DFT results

amorphous SiO₂ surface carrying 4.1 × 10¹⁴ OH/cm², band of the Si-O stretch of OH bonded to Si (mixed with the motion of the slab's own bonds; the higher in wavenumber of 2 such; 2 modes per cell) at the reacting site after the step O-H* + Hf(NEtMe)4 → O-Hf(NEtMe)3* + HNEtMe, A_cell = 1.5 nm² / rev-vdW-DF2 (remark: one small patch, and a learned potential made the glass; the product may have lower forms) / mean internuclear distance r of the bonds taking part in the stretch 1.620 angstrom
otherwise H-terminated Si(110), band of the Si-Cl stretch of Cl bonded to Si (mixed with the motion of the slab's own bonds; one mode per cell) at the reacting site before the step Cl* + H* → HCl(g) (at two bonded surface atoms (Si-Cl and Ge-H)), A_cell = 1.3 nm² / rev-vdW-DF2 / mean internuclear distance r of the bonds taking part in the stretch 2.107 angstrom
β-Si₃N₄(0001) functionalized with NH₂ at 6.0/nm² and NH at 6.0/nm², band of the N-H stretch of hydrogen-bonded NH bonded to two Si (one mode per cell) at the reacting site after the step N-H* + SiMe3Cl → N-SiMe3* + HCl, A_cell = 1.5 nm² / r2SCAN+rVV10 (remark: the product may have lower forms) / mean internuclear distance r of the bonds taking part in the stretch 1.026 angstrom / Cartesian IFC between the bonded atoms in the bond direction 35.3 eV/Å² / length of the H···N hydrogen bond 1.91 angstrom